DFT results

Calculations on the point defect v$_\text{C}^{0}$ (site 4 of 4) in rhombohedral Hf$_{6}$NbC$_{7}$ in R$\bar{3}$m (42-atom cell, from the pure elements) with PBEsol yield a formation enthalpy of 1.16 eV.

With LDA, we obtain for the point defect v$_\text{Ge}^{0}$ in monoclinic Mo$_{2}$Ru$_{3}$Si$_{3}$Ge$_{2}$ in P2/m (30-atom cell, from the pure elements) (remark: doubtful: it includes the strain energy of another functional's geometry) a formation enthalpy of 1.58 eV.

With PET-OMat-S (machine-learned potential), we obtain for the point defect Te$_\text{Se}^{0}$ in orthorhombic Nb$_{4}$GaTe$_{6}$Se$_{2}$ in Imm2 (26-atom cell, from the pure elements) a formation enthalpy of 0.76 eV.

Calculations on a neutral In vacancy in ZnInNO in Pmc21 (32-atom cell, from the pure elements) with r²SCAN yield a formation enthalpy of 5.67 eV.

With HSE06, we obtain for a neutral Cd vacancy (site 1 of 4) in Cd4HgZn3Se8 in Cm (32-atom cell, from the pure elements) (remark: doubtful: it includes the strain energy of another functional's geometry) a formation enthalpy of 4.17 eV.

Calculations on the point defect v$_\text{Nb}^{0}$ (site 2 of 2) in rhombohedral Nb$_{4}$GaC$_{2}$ in R$\bar{3}$m (28-atom cell, from the pure elements) with TM (remark: doubtful: it includes the strain energy of another functional's geometry) yield a formation enthalpy of 3.89 eV.

Calculations on the point defect v$_\text{As}^{0}$ (site 3 of 3) in monoclinic Ga$_{6}$NP$_{2}$As$_{3}$ in C2 (36-atom cell, from the pure elements) with PET-OMAD-S (machine-learned potential) yield a formation enthalpy of 2.59 eV.

With HSE06, we obtain for a neutral Ni interstitial in Y2Ir3NiAl4 in P-4m2 (30-atom cell, from the pure elements) (remark: doubtful: it includes the strain energy of another functional's geometry) a formation enthalpy of 0.92 eV.

Calculations on the point defect B$_\text{i}^{0}$ in rhombohedral Sc$_{2}$NO in R$\bar{3}$m (28-atom cell, from the pure elements) with mBEEF (remark: doubtful: it includes the strain energy of another functional's geometry) yield a formation enthalpy of 3.62 eV.

Calculations on a neutral Si vacancy in Ti5Si in R32 (24-atom cell, Ti-rich) with rev-vdW-DF2 (remark: doubtful: it includes the strain energy of another functional's geometry) yield a formation enthalpy of 2.37 eV.

Calculations on the point defect v$_\text{Ca}^{0}$ in rhombohedral CaAu$_{3}$Al$_{7}$ in R$\bar{3}$c (44-atom cell, from the pure elements) with SG4 (remark: doubtful: it includes the strain energy of another functional's geometry) yield a formation enthalpy of 3.29 eV.

With r²SCAN, we obtain for the point defect v$_\text{Si}^{0}$ (site 3 of 4) in monoclinic Si$_{4}$C in C2/m (30-atom cell, Si-rich) a formation enthalpy of 1.44 eV.

Calculations on a neutral Pb-on-Se antisite (site 2 of 2) in Pb8S5Se3 in P-1 (32-atom cell, from the pure elements) with r²SCAN+rVV10+SOC (remark: doubtful: it includes the strain energy of another functional's geometry) yield a formation enthalpy of 2.48 eV.

Calculations on the point defect v$_\text{W}^{0}$ (next to 12 Co, 1 Nb and 3 Ta) in trigonal TaNbW$_{2}$Co$_{8}$ in P3m1 (36-atom cell, from the pure elements) with r²SCAN (remark: doubtful: the cells may be in different spin or electronic states, so their differences needn't come from the stated change) yield a formation enthalpy of -1.41 eV.

Calculations on the point defect v$_\text{Ge}^{0}$ (site 5 of 5) in trigonal SnGe$_{5}$ in P$\bar{3}$m1 (36-atom cell, Ge-rich) with r²SCAN+SOC (remark: doubtful: it includes the strain energy of another functional's geometry) yield a formation enthalpy of 2.71 eV.

With PET-MAD-S 1.6 (machine-learned potential), we obtain for the point defect v$_\text{Sb}^{0}$ (site 2 of 2) in tetragonal ordered Ca$_{4}$Sb$_{2.5}$P$_{0.5}$ in I$\bar{4}$ (28-atom cell, from the pure elements) a formation enthalpy of 0.75 eV.

Calculations on a neutral Co-on-B antisite in CeCo3B2 in P6/mmm (36-atom cell, from the pure elements) with MACE-MPA-0 (machine-learned potential) yield a formation enthalpy of 2.15 eV.

Calculations on the point defect v$_\text{In}^{0}$ (site 1 of 2) in orthorhombic ordered In$_{0.375}$Ga$_{0.625}$As in Fmm2 (32-atom cell, from the pure elements) with LDA (remark: doubtful: it includes the strain energy of another functional's geometry) yield a formation enthalpy of 3.23 eV.

With SevenNet-0 (machine-learned potential), we obtain for the point defect v$_\text{Te}^{0}$ (site 1 of 4) in triclinic Ge$_{3}$STe$_{2}$ in P1 (48-atom cell, from the pure elements) a formation enthalpy of 0.87 eV.

Calculations on the point defect Ca$_\text{Ni}^{0}$ in monoclinic CaNi$_{4}$Au$_{8}$ in C2/m (26-atom cell, from the pure elements) with PBEsol yield a formation enthalpy of 0.08 eV.

With HSE06, we obtain for the point defect v$_\text{Pd}^{0}$ in tetragonal ZrPd$_{2}$ in I4/mmm (27-atom cell, Pd-rich) (remark: doubtful: it includes the strain energy of another functional's geometry) a formation enthalpy of 2.20 eV.

With HSE06, we obtain for a neutral aluminum-site vacancy in lithium aluminum diselenide in I4̄2d (32-atom cell, from the pure elements) a formation enthalpy of 5.39 eV.

Calculations on a neutral Se vacancy (next to 3 Mo) in W3MoSe4Te4 in P-6m2 (48-atom cell, from the pure elements) with PET-OMat-S (machine-learned potential) (remark: doubtful: it includes the strain energy of another functional's geometry) yield a formation enthalpy of 3.05 eV.

With r²SCAN+rVV10, we obtain for the point defect v$_\text{Y}^{0}$ in tetragonal Y$_{2}$NiAl$_{8}$ in P4/mmm (33-atom cell, from the pure elements) (remark: doubtful: it includes the strain energy of another functional's geometry) a formation enthalpy of 2.79 eV.